Computed values

RPBE//rev-vdW-DF2 predicts that CH3OH(ads) → CH2OH(ads) + H(ads) on Ru(10-15) with 2.2 nm⁻² of preadsorbed trimethylenemethane (1.35 nm² cell, tmm: trimethylenemethane) (remark: the layer has a lower arrangement that the search missed; the barrier may be far too high, as the path may not begin at the reactant's lowest pose; counts from the reactant's rearranged layer; the top may be too high, as its layer is in a higher form than the reactant's; the search may have missed a lower arrangement of the layer; any barrier to entering the layer is left out) has an energy of the activated complex relative to the reactant in the gas phase of 0.49 eV. rev-vdW-DF2 gives the conversion of adsorbed HCOOH to adsorbed COOH plus adsorbed hydrogen on Rh(211) covered beforehand by 1.7 hfac per nm² (1.78 nm² cell, hfac: hexafluoroacetylacetonate) (remark: this method missed its lab check on clean surfaces' barriers; the layer has a lower arrangement that the search missed; the search may have missed a lower arrangement of the layer; any barrier to entering the layer is left out; the saddle is mainly another motion than the bond's breaking) an energy of the activated complex relative to the reactant in the gas phase of -0.65 eV.